monoclinic Li₂CdGeS₃Se in Cm, #8 by DFT (r2SCAN) → shear modulus (VRH average) 18.80 GPa, VRH Young's modulus 49.16 GPa, VRH Poisson's ratio 0.308, aggregate compressional wave velocity V_P 4.373 km/s, speed of sound (shear waves, polycrystal) 2.305 km/s
monoclinic Sc₂YAlN₄ in Cm, #8 by PET-OMAD-S+D3(BJ) (machine-learned potential) → shear modulus (VRH average) 134.4 GPa, VRH Young's modulus 327.2 GPa, VRH Poisson's ratio 0.218, aggregate compressional wave velocity V_P 8.694 km/s, speed of sound (shear waves, polycrystal) 5.224 km/s, Debye temperature from elastic constants 772.6 K
D019 MoCo₃, biaxially strained by +1% in the (0001) plane, cell otherwise fixed by PBEsol+SOC → electronic DOS in a window of about ±0.2 eV centered on the Fermi energy 0.786 states/eV per atom, max. atomic spin moment m_s 0.357 Bohr magnetons, highest atom-resolved orbital moment m_L in absolute value 0.013 Bohr magnetons
rhombohedral In₂RuAlO₆ in R3̄, #148 by WC (remark: doubtful: it includes the strain energy of another functional's geometry) → formation energy -1.72 eV/atom